Computed values

compound; case; theory; remark; result
aqueous cleavage of the Si-As bond of SiH2(OH)-AsH2 (a cluster model of arsenic-doped silicon) by OH⁻ with N(CH3)4⁺; 1 M pre-complexed etchant, +3 explicit H2O, associative route; ωB97M-V/C-PCM//B3LYP-D4; "this method missed its lab check; in ωB97M-V/SMD it lies below a neighboring minimum, so is no barrier from that side"; Gibbs free energy change ΔG on going from the separated reactants to the second TS (Si–As scission) at 25 °C -32.0 kJ/mol
HCHO* dissociation to HCO* and H* on Ru(0001) with 1.9 preadsorbed methylcyclopentadienyl groups per nm²; surface cell area 1.59 nm²; harmonic transition-state theory on rev-vdW-DF2; "this method missed its lab check on clean surfaces' barriers; an adsorbed state may be short-lived"; log10 of the site-normalized backward rate constant in s⁻¹ at unit coverages, 300 °C 6.9
bare Si(111) reconstructed 2×2 with adatoms and rest atoms; O atom (bonded to C, and to Si of the surface) of intact adsorbed acetic acid, surface coverage 0.65 nm⁻²; r2SCAN ΔSCF on r2SCAN+rVV10 geometries; "the real surface's full reconstruction is left out; at best metastable, as a reacted form is lower; a bond of the surface opens"; O 1s binding energy (referenced to the vacuum level of the adsorbate-free surface, calibrated to one measured line) 536.16 eV
cubic calcium difluoride; (V_{F}–V_{F}) defect complex, lowest formation energy configuration for each q; r²SCAN; "the supercell may bias an open shell's anisotropy; not checked against measurements"; "(dE_f/dε_∥)_min over orientations, (001) biaxial strain, tension positive, q = -1, EF = E_VBM -78 meV/%; upper bound over defect orientations of the formation energy change per unit tensile biaxial strain in the (001) plane, charge -1, Fermi level at VBM -67 meV/%; dE_f/dε for uniaxial stress ∥ [110] (ε > 0 in tension, q = -1, EF = E_VBM, min. over orientations) -32 meV/%; formation energy change per unit tensile strain under [110] uniaxial stress, highest value over orientations, q = -1, EF at the valence band maximum -9 meV/%"
hydrogen interstitial defect in amorphous In-Al-Zn oxide of metal composition In:Al:Zn = 3:1:2; 154-atom model no. 2; HISS; "a learned potential made the glass; the activation energy is too high, to judge by measurements on In-Ga-Zn oxides"; macroscopic migration barrier, highest saddle on the easiest long-range path minus deepest-site energy, q = +1 1.57 eV
a 5-layer stack of MoS2 in AbA BcB CaC AbA BaB stacking; sites lettered from the bottom, anions in capitals; optB86b-vdW; "not checked against measurements; this method probably binds layers somewhat too strongly"; Eb per interface 25.26 meV Å⁻²
GaN(10-10) with F singly capping each top Ga and H singly capping each top N, after replacing 2.0 N per nm² with 3 F each; removal of one surface atom as GaF3(g), 0.99 nm² surface cell; HSE06//r2SCAN+rVV10; "not checked against measurements; a rebuilt layer, which a real surface needn't reach; an upper bound"; E_rem, lowest value among the sites found, any ligands sourced from the surface 1.45 eV
Al-site-doped AlP (F-43m) with 3.8×10²⁰ Ge atoms per cm³ (1.56% of that sublattice); without spin-orbit coupling, periodic arrangement of neutral dopant atoms, undoped bulk r2SCAN cell dimensions; LAK on r2SCAN geometries; "not checked against measurements; dopant states pin the Fermi level, so the carrier count is an estimate"; "εF − εc for rigid undoped-host bands at matched electron concentration 0.114 eV; D(EF) for rigid bands of the pure host at matched electron density 1.9e+21 per eV per cm³"
bare InAs(110); reaction MeOH → OMe* + H* (dissociative adsorption), 1.57 nm² cell; r2SCAN+rVV10; -; "zero-point correction to Ea from the adsorbed state -0.18 eV; ZPE correction to the transition state energy, referenced to the separated reactants -0.13 eV; ΔE_ZPE of adsorption, prior to reaction 0.05 eV; zero-point correction to ΔE_rxn, from the separated reactants to the product -0.09 eV"
Al3O3N glass; reaction Al-O + NH3 → Al-NH2 + H-O of one molecule with one Al-O bond, mean of representative bonds, n = 3; r2SCAN on r2SCAN+rVV10 geometries; "barely checked against measurements; a learned potential made the glass; probably about 0.2 eV too low, to judge by coupled cluster on molecules; the search is unsure in glasses with a metal; at some sites the attacked bond doesn't fully break; at some sites it includes a lasting rearrangement of the glass; at some sites a higher saddle may lie on the way"; transition-state energy relative to the gas-phase molecule and pristine glass 3.49 eV
a single Zn adatom at a close-packed step of Nb(110); -; r2SCAN+rVV10; "the program warned about an electronic state; the slab's magnetism may be an artefact"; ΔE(terrace → step foot) -0.634 eV
aqueous silicon–hydrogen bond oxidation in the Si(SiH3)3–H cluster model of Si with HO2⁻ as the oxidant; etchant conc. 1 M, single-step oxidation, 6 added explicit H₂O; ωB97M-V/C-PCM//B3LYP-D4; "this method missed its lab check; the change with temperature is unreliable; probably too high, as this functional overestimates saddles with a long O-O bond"; log10 k (Eyring, per bond, k in s⁻¹, 80 °C, 1 M etchant) -2.9